First-principles data

Within r2SCAN+rVV10+SOC, the (110) surface of Sc3In2Te6 (C2/m) (11.9 Å film) is found to have an IP of 4.8 eV.

Within optB86b-vdW, a (110)-oriented surface of Ca1 Ir1 Y1 (F-43m) (thickness t = 21.4 Å) is found to have a WF of 3.3 eV.

Neutral antisite nitrogen on the carbon sublattice (NC) in Al4 C1 N2 O1 (I-42m) (40-atom simulation cell) was studied in mBEEF (remark: doubtful), where its total spin magnetic moment of the cell equals 0.407 μ_B and its largest local spin magnetic moment μ$_{spin}$ equals 0.004 μ_B.

Within TM, a neutral vacant tin site (VSn) (next to 4 Ge) in Ge3 Si3 Sn4 (Cm) (30-atom supercell, elemental reference states) (remark: doubtful: it includes the strain energy of another functional's geometry) is found to have a defect formation energy of 0.2 eV.

A neutral In vacancy (2-fold site) in Rh2ZnIn5 (P42/m) (32-atom cell, from the pure elements) was studied in hybrid DFT (HSE06) (remark: doubtful: it includes the strain energy of another functional's geometry), where its defect formation energy equals 1.5 eV.

Within PET-OMat-S (machine-learned potential), Pt4Ti3PdSi2Ge2 (I4mm) is found to have a ΔE$_f$ of -0.6 eV atom⁻¹.

Ba1 Mn1 O7 P2 (P-1) was studied in DFT (r2SCAN), where its largest local spin magnetic moment μ$_{spin}$ equals 4.566 μ_B.

A (001)-oriented surface of Ag1 Au1 Sn2 (P2$_1$/m) (thickness t = 21.1 Å) was studied in vdW-DF3-opt2 (remark: doubtful: it includes the strain energy of another functional's geometry), where its surface energy equals 0.6 J/m^2.

Within DFT (PBEsol), a (10-10)-oriented surface of Co4 Ga3 Zn1 (R-3m) (thickness t = 4.6 Å) is found to have a mean nearest-neighbour distance of 2.341 angstrom, a z$_{max}$ − z$_{min}$ of the slab's atomic positions of 4.955 angstrom and a minimum distance between any two atoms of 2.273 angstrom.

Within DFT (PBEsol), Ca1 Nb1 O4 (P-1) is found to have a cell volume per atom of 14 Å³ per atom.

Within hybrid DFT (HSE06), a neutral vacant gallium site (VGa) (12-fold site) in Ga6 Ni4 Y1 (P-6m2) (33-atom supercell, elemental reference states) (remark: doubtful: it includes the strain energy of another functional's geometry) is found to have a defect formation energy of 2.0 eV.

Within DFT (r2SCAN), Ge substituting for As (site 3 of 3) in In8P4As3Sb (P3m1) (1 in 9) is found to have a ΔE$_{sub}$ of 1.3 eV.

Within hybrid DFT (HSE06), Ge1 Mg4 Se8 Si1 (F-43m) (remark: doubtful) is found to have a directional harmonic mean hole mass ⟨1/m$_h$*⟩⁻¹ of 0.242 m_0.

A (110)-oriented surface of Ag1 Ba2 (I4/mmm) (thickness t = 11.5 Å) was studied in N12 (remark: doubtful: it includes the strain energy of another functional's geometry), where its surface energy equals 0.4 J/m^2.

Co2 Si3 V1 (R3m) was studied in DFT (PBEsol), where its cell volume per atom equals 13 Å³ per atom.

The (100) surface of CsNa2TaS4 (I-42m) (14.4 Å film) was studied in hybrid DFT (HSE06), where its theoretical minimum direct band gap equals 3.342 eV.

An indium-on-tin substitution (InSn) (site 1 of 3) in Pt1 S5 Sn3 Te3 (Cm) (1 in every 6 substituted) was studied in HSE06+D3(BJ), where its near-Fermi-level density of states (DOS, window half-width ≈ 0.4 eV) equals 0.097 states/eV per atom.

Within DFT-LDA, MoSi2-type Cr$_2$Al is found to have a near-Fermi-level density of states (DOS, window half-width ≈ 0.4 eV) of 0.791 states/eV per atom.

Within DFT (PBEsol), neutral interstitial strontium (Sr$_\text{i}$) in Ge2 Mn1 Ni1 Sr1 (I-4m2) (25-atom supercell, elemental reference states) is found to have a defect formation energy of 4.2 eV.

An aluminum-on-germanium substitution (AlGe) (next to 6 Pd and 3 Pt) in Ge1 Pd1 Pt1 (P31m) (1 in every 9 substituted) was studied in DFT (r2SCAN), where its ΔE$_{sub}$ equals -1.0 eV.

Within WC, a (10-11)-oriented surface of Cu6 Zn1 (R-3) (thickness t = 12.7 Å) is found to have a theoretical energy gap of 0.0 eV.

Al1 Au1 Ti1 (P-6m2) was studied in MS-B86bl, where its theoretical energy gap equals 0.0 eV.

Within PET-OMAD-S (machine-learned potential), C1 N1 Ta2 (Cmc2$_1$) is found to have a ΔE$_f$ of -0.9 eV atom⁻¹.

Pt2 Se1 Te3 (Pmc2$_1$) was studied in DFT (r2SCAN) (remark: doubtful: it includes the strain energy of another functional's geometry), where its excess enthalpy over a mechanical mixture of Pnma PtTe$_2$ and Pnma PtSe$_2$ equals -7.861 meV per atom.

A (11-20)-oriented surface of Cd1 S2 Sn1 (P6$_3$mc) (thickness t = 4.0 Å) was studied in DFT (r2SCAN), where its surface energy equals 0.2 J/m^2.

A (010)-oriented slab of Ag1 Co2 F8 Ni1 (ca. 10 Å thick, in the ordered crystal's own setting, outermost F sites occupied by Cl) was studied in HISS, where its net magnetic moment μ equals 0.7 μ_B/atom.

A (100)-oriented surface of C1 P1 Zr3 (Cmcm) (thickness t = 6.9 Å) was studied in DFT (PBEsol), where its surface energy equals 2.7 J/m^2.

Ni2 Te1 Y2 (P-6m2) was studied in r2SCAN+rVV10, where its near-Fermi-level density of states (DOS, window half-width ≈ 0.4 eV) equals 0.828 states/eV per atom.

A (001) film of Ba2CoN2 (about 13 Å thick (on the ordered crystal's own axes), with P for the outermost N) was studied in DFT (PBEsol), where its WF equals 1.5 eV.

A (010)-oriented surface of La1 O2 (Amm2) (thickness t = 7.4 Å) was studied in DFT-LDA, where its conduction band minimum below the vacuum level equals 2.7 eV.

Within PET-OMAD-S (machine-learned potential), Ga1 H1 Rb1 Sb1 (P3m1) is found to have a shear modulus (VRH average) of 15.77 GPa, a modulus of elasticity (Hill average) of 39.51 GPa, an elastic constant C$_{11}$ of 64.94 GPa, an elastic constant C$_{12}$ of 19.99 GPa, an elastic constant C$_{13}$ of 14.52 GPa and an elastic constant C$_{33}$ of 30.31 GPa.

A neutral vacant fluorine site (VF) in Bi1 F1 S1 (P6$_3$mc) (24-atom supercell, elemental reference states) was studied in DFT (r2SCAN), where its defect formation energy equals 4.4 eV.